{"formula": "pristine Ir(111)", "case": "surface Ir atom (bonded to 9 Ir, and to Cl of the adsorbate; level with the adsorbate-free surface's top heavy atom; one of 4 alike) beside the adsorbed product of the step BCl3 → BCl2* + Cl*, coverage = 0.98/nm2", "xc": "r²SCAN on r²SCAN+rVV10 geometries", "remark": "the product may have lower forms", "ground-state QTAIM charge of Ir [e]": 0.05, "QTAIM charge of Ir in the presence of the core hole, including the hole's charge [e]": -0.10, "initial-state ΔBE(Ir 4f7/2) range across like atoms (max − min) [eV]": 0.14}